First-principles data

We ran r2SCAN+rVV10 on PbBiTe₃ [R3m] and found that its density ρ is 7.80 g/cm^3, its decomposition energy ΔEd (compound minus competing phases) is 96 meV atom⁻¹, its cohesive energy Ec is 2.87 eV per atom and its total DOS at the Fermi energy is 0.73 per eV per atom. When Ag₃VSe₄ [P4̄3m] is calculated with HSE, the theoretical minimum vertical gap between the valence and conduction bands is 1.81 eV and the theoretical Eg^SOC is 1.54 eV. When Ba7Ca8Ni(O2)16 [P1] is calculated with r²SCAN, the magnetization M is 0.00 Bohr magnetons per atom. We ran BEEF-vdW against the same mixture relaxed again on Li3Ag9Te2 [P-3] (compare: mixture) and found that its formation energy from competing phases (BEEF-vdW) is 51 meV atom⁻¹. We ran the study of doping limits (r2SCAN, against HSE06's band edges) on RbTh₂P₃ [P3̄m1] and found that its VBM-referenced Fermi energy at the hole-doping limit is 0.40 eV and its depth of the n-type pinning level below the bottom of the conduction band is -0.58 eV. When ordered GaSb₀.₇₅As₀.₂₅ [I4̄2m] is calculated with r2SCAN+rVV10, the magnetization M is 0.00 Bohr magnetons per atom. When MnRh₃GaSi [P3m1] is calculated with r²SCAN, the magnetization M is 0.82 Bohr magnetons per atom. We ran r2SCAN+rVV10 on HgBe₄Te₅ [I4̄] and found that its K0 is 57 GPa.